| Formula | Space group | Functional | Volume [Å³/atom] |
|---|---|---|---|
| Al2Ga2SbAs3 | R3m | GFN1-xTB (tight binding) | 23.9 |